Within r²SCAN, Fe3Al8 (Cmcm) is found to have a formation energy per atom of -0.2 eV atom⁻¹.